We ran PBE0-D3(BJ)/SMD//B3LYP-D4 on the aqueous reaction Si(NH2)F2-NH2 + F⁻ (Si–N cleavage, SiN_x cluster model) (3 additional explicit water molecules, 1 M etchant, associative mechanism) (remark: this method missed its lab check; ωB97M-V's Si-N barriers are far below those from measured etch rates) and found that its Gibbs energy barrier at 25 °C (largest rise from the reactants or any minimum reached first) is 53.8 kJ/mol and its log10 of the Eyring rate per bond in s⁻¹ (25 °C, 1 mol/L of etchant) is 3.4. When the aqueous cleavage of the B-O bond of B(OH)2-OSi(OH)3 (a cluster model of borosilicate glass) by water (helped by H2PO4⁻) (3 further explicit waters, etchant at 1 mol/L, associative path) is calculated with ωB97M-V/SMD//B3LYP-D4 (remark: this method missed its lab check), the Gibbs energy barrier at 25 °C (largest rise from the reactants or any minimum reached first) is 32.1 kJ/mol, the log10 of the Eyring rate per bond in s⁻¹ (25 °C, 1 mol/L of etchant) is 7.2 and the log10 of the second-order Eyring rate constant per bond in L mol⁻¹ s⁻¹ (25 °C, dilute limit) is 7.2. When the aqueous cleavage of the Si-O bond of Si(OSiH3)2(OH)-OSiH3 (a cluster model of SiO2) by water (helped by acetic acid) (extra explicit waters: 3, etchant: 1 M, mechanism: associative, path: alternative to the lowest found) is calculated with ωB97M-V/SMD//B3LYP-D4 (remark: this method missed its lab check), the Gibbs energy barrier at 25 °C (largest rise from the reactants or any minimum reached first) is 88.1 kJ/mol. When the aqueous reaction SiF3-N(SiH3)2 + NH2O⁻ (Si–N scission, SiN_x cluster model) (3 additional explicit water molecules, 1 M etchant, associative mechanism) is calculated with LC-ωPBE-D3(BJ)/SMD//B3LYP-D4 (remark: this method missed its lab check; rough, as its top isn't a saddle; ωB97M-V's Si-N barriers are far below those from measured etch rates), the Gibbs energy barrier at 25 °C (largest rise from the reactants or any minimum reached first) is 280.6 kJ/mol and the log10 of the Eyring rate per bond in s⁻¹ (25 °C, 1 mol/L of etchant) is -36.4. When NH3-induced splitting of Si(OH)2F-OSiH3 (SiO2 model cluster) at its Si–O bond under aqueous conditions (extra explicit waters: 3, etchant: 1 M, mechanism: associative, path: alternative to the lowest found) is calculated with r²SCAN-D4/SMD//B3LYP-D4 (remark: this method missed its lab check), the Gibbs energy barrier at 25 °C (largest rise from the reactants or any minimum reached first) is 96.7 kJ/mol. We ran r²SCAN-D4/SMD//B3LYP-D4 on Si–Si bond cleavage in the silicon cluster model Si(SiH3)2(OH)-SiH3 by HF2⁻ in the presence of NH4⁺ in aqueous solution (with 3 extra waters treated explicitly, 1 mol L⁻¹ preassembled etchant, via an associative path other than the lowest path identified) (remark: this method missed its lab check; rough, as a constrained structure stands in for a saddle) and found that its Gibbs energy barrier at 25 °C (largest rise from the reactants or any minimum reached first) is 82.8 kJ/mol. When the aqueous cleavage of the Ge-O bond of Ge(OH)3-OGe(OH)3 (a cluster model of GeO2) by HCl (3 further explicit waters, etchant at 1 mol/L, its parts already together, associative path) is calculated with ωB97M-V/C-PCM//B3LYP-D4 (remark: this method missed its lab check), the Gibbs energy barrier at 25 °C (largest rise from the reactants or any minimum reached first) is 20.2 kJ/mol and the log10 of the Eyring rate per bond in s⁻¹ (25 °C, 1 mol/L of preassociated etchant) is 9.3. When gallium–oxygen bond rupture by the combined action of HF and H3O⁺ in water for the Ga(OH)2(H2O)–OSi(OH)3 cluster representing gallium silicate (route starting with metal binding of the new group, in 1 M pre-associated etchant with 3 extra explicit solvent waters) is calculated with LC-ωPBE-D3(BJ)/SMD//B3LYP-D4 (remark: this method missed its lab check; the metal has fewer neighbors than in many solids, so may react far more easily than its film; the metal may hold too few waters; ωB97M-V's barriers on metals are below measured ones; forms with a further bridge, which can be much lower, were left out), the Gibbs energy barrier at 25 °C (largest rise from the reactants or any minimum reached first) is 37.6 kJ/mol and the log10 of the Eyring rate per bond in s⁻¹ (25 °C, 1 mol/L of preassociated etchant) is 6.2. When HF-induced splitting of Ga(OH)2(H2O)-OGa(OH)2(H2O) (Ga2O3 model cluster) at its Ga–O bond under aqueous conditions (microsolvated by 3 extra waters, 1 mol/L etchant, metal binds the entering ligand first) is calculated with r²SCAN-D4/SMD//B3LYP-D4 (remark: this method missed its lab check; the metal has fewer neighbors than in many solids, so may react far more easily than its film; the metal may hold too few waters; ωB97M-V's barriers on metals are below measured ones; forms with a further bridge, which can be much lower, were left out), the Gibbs energy barrier at 25 °C (largest rise from the reactants or any minimum reached first) is 31.0 kJ/mol and the log10 of the Eyring rate per bond in s⁻¹ (25 °C, 1 mol/L of etchant) is 7.4. When the aqueous cleavage of the Ge-H bond of GeH(SiH3)2-H (a cluster model of SiGe) by HF (3 further explicit waters, etchant at 1 mol/L, direct path with no adduct) is calculated with DLPNO-CCSD(T)/CBS//B3LYP-D4 plus ωB97M-V/SMD solvation (remark: this method missed its lab check; ωB97M-V's barriers for Ge and SiGe are far above those from measured etch rates), the Gibbs energy barrier at 25 °C (largest rise from the reactants or any minimum reached first) is 167.7 kJ/mol and the log10 of the Eyring rate per bond in s⁻¹ (25 °C, 1 mol/L of etchant) is -16.6. When the aqueous cleavage of the Si-O bond of Si(CH2SiH3)(OH)2-OSiH3 (a cluster model of a low-k film or a silane's monolayer) by OH⁻ (3 additional explicit water molecules, 1 M etchant, associative mechanism) is calculated with ωB97M-V/SMD//B3LYP-D4 (remark: this method missed its lab check), the Gibbs energy barrier at 25 °C (largest rise from the reactants or any minimum reached first) is 63.8 kJ/mol, the log10 of the Eyring rate per bond in s⁻¹ (25 °C, 1 mol/L of etchant) is 1.6 and the log10 of the second-order Eyring rate constant per bond in L mol⁻¹ s⁻¹ (25 °C, dilute limit) is 4.7. When the Si-N cleavage reaction in the SiN_x wet etch by aqueous H2SO4 (model cluster SiF3-N(SiH3)2) (3 more waters included explicitly, 1 mol dm⁻³ etchant with its components already associated, proceeds associatively) is calculated with r²SCAN-D4/SMD//B3LYP-D4 (remark: this method missed its lab check; ωB97M-V's Si-N barriers are far below those from measured etch rates), the Gibbs energy barrier at 25 °C (largest rise from the reactants or any minimum reached first) is 51.0 kJ/mol and the log10 of the Eyring rate per bond in s⁻¹ (25 °C, 1 mol/L of preassociated etchant) is 3.9.